DFT results

At the LDA level, Mo2SSeTe2 (R3m, rhombohedral) (remark: doubtful: it includes the strain energy of another functional's geometry) shows a formation energy of -0.49 eV/atom.
At the rVV10 level, YClBr2 (C2/m) (+1.5% biaxial strain in the (001) plane) shows a theoretical band gap of 3.61 eV.